Calculated properties

When ZnCrAs2O7 (P21/c) is calculated with r²SCAN+U, the effective mass of electrons at an angle of 2° to [101̄] is 0.37 m_e and the electron mass transverse to that direction is 0.40 m_e. We ran r²SCAN+rVV10 on K₂S₂ (P6̄2m, No. 189) and found that its effective mass of electrons in the (001) plane is 1.8 m_e and its me* along c is 0.21 m_e. We ran r²SCAN+rVV10 on C₅H₅NCl₂ (P2₁/m, No. 11) and found that its electron effective mass along the b axis is 2.5 m_e, its me* at 2° from a is 8.4 m_e and its electron mass 2° off the ab-plane normal is 42 m_e. We ran r²SCAN+rVV10 on C₈H₆Br₂Cl₂CuN₄ (P2₁/c, No. 14) and found that its electron effective mass along the b axis is 3.3 m_e, its me* at 22° from a is 25 m_e and its effective mass of electrons at an angle of 16° to [101] is 38 m_e. When K3PrTb2O6 (C2/m) is calculated with DFT-r2SCAN, the effective mass of electrons at an angle of 4° to [101] is 0.68 m_e, the electron effective mass along the b axis is 0.72 m_e and the effective mass of electrons at an angle of 8° to [101̄] is 0.76 m_e. When Bi₂N₂Se₃ (P1̄, No. 2) is calculated with r²SCAN+rVV10, the me* at 8° from a is 0.11 m_e, the me* at 8° from the (010) plane normal is 0.19 m_e and the electron mass 2° off the ab-plane normal is 10 m_e. We ran r²SCAN+U on tetragonal La2CoO4 (I4/mmm) and found that its effective mass of electrons in the (001) plane is 0.52 m_e and its me* along c is 0.80 m_e. We ran DFT-r2SCAN on CaCu₂F₈ (I422, No. 97) and found that its effective mass of electrons in the (001) plane is 7.6 m_e and its me* along c is 2.2 m_e. We ran DFT-r2SCAN on La₃PO₃ (C2/m, No. 12) and found that its electron mass 4° off the ab-plane normal is 0.89 m_e, its electron effective mass along the b axis is 0.98 m_e and its me* at 4° from a is 1.7 m_e. We ran DFT-r2SCAN on SrSeO₄ (I4₁/amd, No. 141) and found that its effective mass of electrons in the (001) plane is 0.55 m_e and its me* along c is 0.54 m_e. We ran r²SCAN+U on CrSnGeO₆ (P4₂nm, No. 102) and found that its effective mass of electrons in the (001) plane is 5.8 m_e and its me* along c is 8.6 m_e. We ran DFT-r2SCAN on CuAuSe4 (P21/m) and found that its effective electron mass at 4° to the c direction is 0.16 m_e, its electron effective mass at 4° from the normal to the bc plane is 0.59 m_e and its electron effective mass along the b axis is 1.8 m_e. We ran r²SCAN+rVV10 on Ba2AgNpS5 (Cmc21) and found that its electron effective mass along the b axis is 3.4 m_e and its effective mass of electrons along the crystallographic a axis is 18 m_e. When TlSrUCl₆ (P3̄1c, No. 163) is calculated with r²SCAN+U, the effective mass of electrons in the (001) plane is 4.0 m_e and the me* along c is 5.7 m_e. When RbTl₂V₃F₁₂ (R3̄m, No. 166) is calculated with r²SCAN+U, the effective mass of electrons in the (001) plane is 6.1 m_e. We ran r²SCAN+rVV10 on C₁₄H₁₁CdClN₄S (P1̄, No. 2) and found that its effective electron mass at 13° to the c direction is 4.8 m_e, its me* at 11° from a is 11 m_e and its me* at 5° from the (010) plane normal is 34 m_e. When C11H11ClN2O2S (P-1) is calculated with r²SCAN+rVV10, the effective mass of electrons at an angle of 6° to [110] is 4.7 m_e, the electron mass 10° off the ab-plane normal is 9.1 m_e and the effective mass of electrons at an angle of 13° to [11̄0] is 22 m_e. When Rb₂BaSrCl₆ (P2₁/c, No. 14) is calculated with r²SCAN+rVV10, the electron mass 11° off the ab-plane normal is 0.45 m_e and the electron mass transverse to that direction is 0.44 m_e. We ran r²SCAN+rVV10 on Al₂Si₂O₅(OH)₄ (Cc, No. 9) and found that its me* at 23° from a is 0.50 m_e and its electron mass transverse to that direction is 0.48 m_e. When K₂Al₂As₂O₇ (P3̄m1, No. 164) is calculated with DFT-r2SCAN, the effective mass of electrons in the (001) plane is 1.1 m_e and the me* along c is 0.94 m_e. We ran DFT-r2SCAN on rutile-like CoC₄N₆ and found that its me* along c is 1.7 m_e, its electron effective mass along the b axis is 3.2 m_e and its effective mass of electrons along the crystallographic a axis is 4.0 m_e. We ran DFT-r2SCAN on Sr₂ZrO₂S₂ (I4/mmm, No. 139) and found that its effective mass of electrons in the (001) plane is 1.4 m_e and its me* along c is 0.57 m_e. We ran DFT-r2SCAN on GaAsO₃ (R3m, No. 160) and found that its effective mass of electrons in the (001) plane is 0.37 m_e and its me* along c is 0.40 m_e. We ran r²SCAN+rVV10 on TaOI₂Cl (C2/m, No. 12) and found that its electron mass 4° off the ab-plane normal is 2.1 m_e, its electron effective mass along the b axis is 4.6 m_e and its me* at 4° from a is 6.9 m_e.